Computed values

r2SCAN predicts that neutral antisite lanthanum on the gallium sublattice in LaIr2Ga2 [I4/mmm, #139] (calculated in a cell of 25 atoms) has a mean outward displacement of first-shell atoms from the defect site of 0.170 Å and a maximum host-atom displacement of 0.414 Å.